| Formula | Space group | Case | Method | Remark | Result |
|---|---|---|---|---|---|
| O vacancy near the interface of SiO2 on the ±c polar faces of 4H-SiC | - | 5.2 Å into the amorphous SiO2 from interface 1, the Si face, (0001), of 4H-SiC against SiO2, total charge +1, reaction: Si-H-Si → Si-Si + H on a nearby anion | HISS | one path at one site in one model; the products have a lower arrangement; not checked against measurements | ETS − EFS 1.55 eV; ΔE_rxn 1.13 eV |
| a-In–Ga–Zn–O with cation ratio In:Ga:Zn = 2:3:1 | - | O vacancy with one H 3.3 Å away (charge 0; as H on metal; the missing O was bonded to 2 In, 1 Ga and 1 Zn; the metals nearest to the vacant site are In at 1.9 Å, In at 2.0 Å, In at 2.6 Å, In at 2.8 Å and Ga at 3.4 Å) | HSE06 on r2SCAN geometries | not checked against measurements; a learned potential made the glass; this form is never the stable one in HSE06 | root-mean-square width of the entire electron spin resonance spectrum arising from indium, gallium and hydrogen hyperfine interactions 228.7 mT; root-mean-square width of the entire electron spin resonance spectrum arising from indium, gallium and hydrogen hyperfine interactions (neglecting the nucleus that broadens it most) 86.1 mT; participation ratio (PR) of the spin density as a fraction of a roughly 170-atom cell 0.049 |
| wurtzite GaN | P63mc | beryllium interstitial defect neighboring lithium substituting for gallium, charge +1, spin 1/2, about Cs symmetry, nucleus: Li with 4 N at 1.91 to 1.98 Å, 1 Be at 1.93 Å and 3 Ga at 2.28 to 2.40 Å, part of the defect, 1.93 Å from the atom with the most spin | HSE | - | ⁷Li isotropic hyperfine coupling constant 18.1 MHz; anisotropic ⁷Li hyperfine constant b (A∥ = a + 2b) 4.56 MHz; nuclear quadrupole coupling constant of lithium-7 -0.09 MHz; Voronoi spin population of the atom 0.036 electrons; site-projected net spin of s character (PAW sphere) 0.002 electrons; local p-channel spin population (PAW-sphere projection) 0.005 electrons |
| α-cristobalite SiO2(101) with 4.9 single silanols per nm², then modified (added HF: 0.6 per nm²) | - | recoil ejection of F from the surface, kick along the outward normal to the F atom, which has 1 F-Si bond to the surface and lies 1.62 Å below the highest atom, 1.63 nm² cell at 0 K, one trajectory after a recoil of 8.628 eV | r2SCAN molecular dynamics | - | local moment μ_F (within atomic spheres, t = 5.99 fs) 0.00 μB; local moment μ_F (within atomic spheres, t = 12.99 fs) 0.00 μB; local moment μ_F (within atomic spheres, t = 19.84 fs) 0.00 μB; local moment μ_F (within atomic spheres, t = 30.34 fs) 0.27 μB; local moment μ_F (within atomic spheres, t = 39.34 fs) 0.35 μB; local moment μ_F (within atomic spheres, t = 51.34 fs) 0.31 μB |
| alpha-Al2O3 | R-3c | lanthanum substituting for aluminum neighboring germanium substituting for aluminum, charge +2, spin 1/2, about C1 symmetry, nucleus: Al with 6 O at 1.78 to 2.03 Å, 1.99 Å from the atom with the most spin | HSE | - | ²⁷Al quadrupolar coupling constant -5.60 MHz; EFG asymmetry (Vxx − Vyy)/Vzz 0.70; Voronoi spin population of the atom -0.007 electrons; site-projected net spin of s character (PAW sphere) -0.002 electrons; local p-channel spin population (PAW-sphere projection) -0.003 electrons; d contribution to the site's PAW-sphere spin magnetisation -0.002 electrons |
| surface-hydroxylated m-HfO2(-111) (2.3 OH_t and 2.3 OH_br per nm²) | - | N atom (in C6H19N3OTa; bonded to 2 C and Ta, and to Hf of the surface) of the adsorbed product of the step O-Ta(NMe2)4* + H2O → O-Ta(NMe2)3(OH)* + HNMe2 (earlier: Ta(NMe2)5 binds at O-H and loses NMe2 as HNMe2), coverage 0.76 per nm² | r2SCAN ΔSCF on r2SCAN+rVV10 geometries | not checked against measurements; the product may have lower forms | N 1s core-level shift vs. N bonded to 2 C and Ta in gas-phase Ta(NMe2)5, averaged over 5 such atoms 0.35 eV; initial-state term of the N 1s BE shift, ref. N bonded to 2 C and Ta in gaseous Ta(NMe2)5 (average of 5 such atoms) 1.27 eV; relaxation contribution to the N 1s BE shift relative to N bonded to 2 C and Ta in the free Ta(NMe2)5 molecule, a mean over 5 such atoms -0.92 eV |
| missing N atom near the interface of a SiO2 film on GaN(1-100) | - | 1.7 Å into the GaN from interface 1, at a site bonded to 4 Ga | HSE | one site in one model; one charge is only metastable; this method missed its lab check | E(-2/-3) − EV, with EV of GaN 4.51 eV; E_CBM(GaN) − ε(-2/-3) -1.30 eV; (-2/-3) charge transition level above the a-SiO2 VBM 5.40 eV; EC − Et (-2/-3, a-SiO2) 2.07 eV |
| Re on Ti's site in amorphous TiB2 | - | mean over sites | r²SCAN | not checked against measurements; a learned potential made the glass | substitutional defect formation energy (bulk Re and bulk Ti reservoirs) 1.33 eV |
| clean GaAs(111)B-(2×2) surface | - | reaction CBr4(g) → CBr3* + Br* (dissociative adsorption) at two atoms of one trimer (bare As and bare As), 1.66 nm² cell | r2SCAN+rVV10 | not checked against measurements | binding energy before reaction (negative if bound) -0.55 eV; reaction energy relative to the separated reactants -0.92 eV |
| amorphous In-Zn oxide (In:Zn = 1:5) | - | Zn atom (bonded to 4 O; 3.88 Å from the defect) at an O vacancy holding two H (charge 0; as two H on metals; the missing O was bonded to 4 Zn; nearest metals Zn at 1.9 Å, Zn at 1.9 Å, Zn at 2.3 Å, Zn at 2.4 Å and Zn at 3.1 Å) | HSE06 on r2SCAN geometries | such values missed their lab check; a learned potential made the glass | ⁶⁷Zn quadrupole coupling C_Q (eQV_zz/h) 13.9 MHz |
| solid Hf(C6H10NO2)2(OtBu)2 (C6H10NO2 has SMILES CC([O-])=CC(=O)N(C)C) | - | molecular crystal, space group C2/c, 2 formula units per primitive cell, hypothetical packing copied from the Ti analogue | rev-vdW-DF2 | this method missed its lab check on differences between like compounds | zero-point energy change on sublimation -5.9 kJ/mol |
| amorphous In-Ga oxide (In:Ga = 3:1) | - | O atom (bonded to 3 In and 1 Ga; to 2 In and 1 Ga without the defect; 3.33 Å from the defect) at interstitial H (charge -1; as a hydroxyl; nearest metals In at 2.6 Å, In at 2.6 Å, In at 2.7 Å, In at 2.7 Å and In at 3.1 Å) | r²SCAN | not checked against measurements; a learned potential made the glass; metals trap two of the electrons, and in HSE06 such forms are almost never as stable as charge +1; includes a lasting rearrangement of the glass; without the cell's charged background, about 0.2 eV higher per unit of positive charge; with the core hole its sign may differ | initial-state O 1s core-level binding energy shift relative to the O average in the defect-free film 0.30 eV; defect-induced initial-state shift in the O 1s binding energy of the same atom 0.24 eV |
| NiAl | Pm-3m | kink in a step parallel to the [1-11] direction on the (110) facet, unreconstructed, from the vicinal (6 5 -2) surface with kinks 8.3 Å apart and terraces 7.7 Å wide, the sort of kink that has 0.5 fewer Al atoms than the crystal and its terraces would have | GGA-PBEsol | - | kink relaxation energy (unrelaxed minus relaxed) 124 meV; excess broken bonds per kink over a straight step (bond length ≤ 2.98 Å) 1.33 |
| single cobalt adatom on Cu(100) whose surface layer is a quarter Zn | - | - | GGA-PBEsol | the same calculation in r2SCAN+rVV10 missed its lab check on metal adatoms; the added element's arrangement is assumed | Ead, free-atom reference (negative for exothermic adsorption) -3.691 eV |
| amorphous InGaO_x (In/Ga = 1/2) | - | In atom (bonded to 6 O; to 5 O without the defect; 2.55 Å from the defect) at interstitial H (charge +1; as a hydroxyl; nearest metals Ga at 2.3 Å, In at 2.6 Å, In at 2.6 Å, Ga at 2.7 Å and Ga at 2.7 Å) | LAK on r2SCAN geometries | such values missed their lab check, which had only other elements; a learned potential made the glass; the sign means little, as η is near 1 | C_Q(¹¹⁵In) -235 MHz |
| Si3Ge (P-4m2) doped with arsenic to 3.8×10²⁰ cm⁻³ (1.04% of the silicon sites) | - | ordered alloy, periodic array of neutral dopants, site beside 2 Si and 2 Ge, at the undoped r2SCAN lattice, site symmetry mm2, no spin-orbit coupling | HSE06 on r2SCAN geometries | not checked against measurements; another form is close in energy, and other methods may prefer it; the sampled k-points may miss some valleys | Fermi level position above the CBM (pristine host, same electron density, compensating jellium) 0.301 eV |
| Hf | P63/mmc | scandium diffusing by the vacancy mechanism, on Hf's site, paired with a vacancy of Hf | optB86b-vdW on r2SCAN geometries | the same calculation in r2SCAN missed its lab check on differences between solutes | activation energy for diffusion including vacancy formation, thermal equilibrium vacancies 3.28 eV; Ea for diffusion at constant cv 0.96 eV |
| MgZnO2 (Pmc21) with Al on 6.25% of the Mg sites (1.3×10²¹ cm⁻³) | - | ordered alloy, periodic array of neutral dopants, at the undoped r2SCAN lattice, no spin-orbit coupling | r²SCAN | not checked against measurements | number of delocalised electrons contributed per dopant 1 |
| ZnSe | F-43m | V_Zn defect at the 30° Shockley partial with Se core, Burgers vector 1/6⟨112⟩, line along ⟨110⟩, glide plane (111), lowest core structure found, one defect per 16.0 Å of line | r²SCAN | not checked against measurements | ε(0/-2) − E_VBM,bulk at the core 1.36 eV; (0/-1) transition level above the bulk valence band maximum for the defect in bulk material 0.16 eV; (-1/-2) transition level above the bulk valence band maximum for the defect in bulk material 0.46 eV |
| a shorted capacitor of monoclinic (P21/c) ZrO2 (001) between RuAl(110) electrodes | - | 8 cation planes thick, clamped to the polar phase's lattice, twofold axis a along the polar phase's long axis, CsCl-type RuAl strained to fit the film, abrupt single-domain model, at the wider of its two interfaces | r2SCAN+rVV10 | not checked against measurements | d(outermost film cations–first electrode plane) 2.64 Å; out-of-plane buckling of the electrode's atomic layer adjacent to the film 0.41 Å; areal charge density σ of the nearer electrode half from Bader analysis 1.78 e/nm²; mean O Bader charge (outermost O sites of the film) -1.37 e; max. height of film O above the film's terminating cation layer 1.30 Å |
| an N vacancy near the interface of SiO2 on the polar faces of Al0.25Ga0.75N | - | 5.8 Å into the Al0.25Ga0.75N from interface 2, the N face, (000-1), of Al0.25Ga0.75N against SiO2, at a site bonded to 2 Al + 2 Ga | HSE | one site in one model; a metastable level; includes a wider rearrangement of the stack; this method missed its lab check | E(+2/+1) − EV, with EV of Al0.25Ga0.75N 0.72 eV; E_CBM(Al0.25Ga0.75N) − ε(+2/+1) 3.00 eV; (+2/+1) charge transition level above the a-SiO2 VBM 1.68 eV; EC − Et (+2/+1, a-SiO2) 5.79 eV |
| HCOOH* → CHOH* + O* on Ir(111) already carrying 7.8 × 10¹⁴ Cl adatoms/cm² | - | 1.03 nm² cell | optB88-vdW//rev-vdW-DF2 | the same calculation in rev-vdW-DF2 missed its lab check on clean surfaces' barriers; the layer rearranges into a higher form than its reference, and a lower one may exist; the search may have missed a lower arrangement of the layer; it binds differently on the clean surface | ETS(covered) − ETS(clean), both relative to the gas phase 1.08 eV |
| aqueous reaction of H3PO4 with B(OH)2-OSi(OH)3 (a model cluster for borosilicate glass) that breaks the B–O bond | - | 6 further explicit waters, etchant at 1 mol/L, associative path | B3LYP-D4/C-PCM | this method missed its lab check | free energy rise between the two structures that determine the ωB97M-V barrier (25 °C) 45.1 kJ/mol |
| reaction MoCp2* + H* → Mo(Cp)* + CpH* on Mo/N-terminated β-Mo2N(001) | - | - | rev-vdW-DF2 | this method missed its lab check; an adsorbate's ring lies on the surface, and has nearly left its metal; a lower path, on which other bonds change too, may exist; only an estimate, as no saddle converged | E_act vs. separately adsorbed reactants 2.27 eV |
| Ru(0001) with 1 ML of H in fcc sites | - | F atom (bonded to C) of intact adsorbed CF, coverage 0.99 per nm² | PBEsol ΔSCF on r2SCAN+rVV10 geometries | its lab check passed, but had no case like this; at best metastable, as a reacted form is lower; a bond of the surface opens | F 1s binding energy (referenced to the Fermi level, calibrated to one measured line) 686.02 eV |
| NbAl3 | I4/mmm | D022 structure, in uniaxial strain normal to (001), lateral lattice held | r²SCAN | past the first instability in r2SCAN | relative change in volume ΔV/V0 under 18% tensile strain 18.0 %; relative change in volume ΔV/V0 under 21% tensile strain 21.0 %; relative change in volume ΔV/V0 under 24% tensile strain 24.0 %; relative change in volume ΔV/V0 under 27% tensile strain 27.0 %; relative change in volume ΔV/V0 under 30% tensile strain 30.0 % |
| LuSi | Cmcm | atomic site-swapping disorder, long-range order parameter 0.75, where 1 is ordered and 0 random, atoms at rest, averaged over directions | LDA + Kubo-Greenwood on PBEsol geometries | not checked against measurements; the lattice partly rebuilt itself on relaxing; a cell changed shape, which a film might not allow; not fully relaxed | electrical resistivity in the T → 0 limit 191 μΩ-cm |
| hydroxylated rutile SnO2(110) with 4.7 terminal OH and 4.7 bridging OH per nm² | - | reaction O-H* + ZnEt2 → O-ZnEt* + C2H6 (first ligand exchange), 1.29 nm² cell | HSE06-D3(BJ)//r2SCAN+rVV10 | not checked against measurements; sensitive to the slab's thickness | reaction energy ΔE, separated reactants → separated products -1.54 eV; energy of the separated products relative to the separated reactants, at the best site found -1.89 eV; reaction energy to the adsorbed product state, referenced to the separated reactants, before desorption -1.84 eV; desorption energy of the gas-phase product 0.31 eV |
| pristine In0.5Ga0.5As (110) facet | - | O atom (bonded to Ru, and to Ga and In of the surface) of intact adsorbed RuO4, coverage 0.69 per nm² | r2SCAN ΔSCF on r2SCAN+rVV10 geometries | not checked against measurements; the alloy is an ordered stand-in; a bond of the surface opens | initial-state contribution to the O 1s core-level shift relative to O bonded to Ru in gas-phase RuO4 -1.79 eV |
| amorphous InGaO_x (In/Ga = 1/5) | - | O atom (bonded to 1 In and 2 Ga at 1.85 to 2.05 Å), defect-free, quenched sample 8 | r²SCAN | such values missed their lab check; a learned potential made the glass | C_Q(¹⁷O) 5.03 MHz; electric-field-gradient (EFG) asymmetry η 0.32 |
| shorted FeCAP made of (001)-oriented Pca21 Hf0.5Zr0.5O2 and W(110) electrodes | - | 8 cation planes thick, ordered alloy, bcc W strained to fit the film, abrupt single-domain model, polarization counted from cubic fluorite, with 1/2 F added for each outermost cation at its top interface | PBEsol on r2SCAN+rVV10 geometries | not checked against measurements | shift in the average of the top and bottom electron barriers on switching the polarization from down to up 0.17 eV |
| cyclo[C(CH3)CH2CH2CH2CH2]* + * → cyclo[C(CH3)CH2CH2CH2CH]* + H* on Al-terminated ZrAl3(110) in the D0_23 structure | - | - | r2SCAN+rVV10//rev-vdW-DF2 | the same calculation in rev-vdW-DF2 missed its lab check | Ea from the adsorbed reactant 1.08 eV |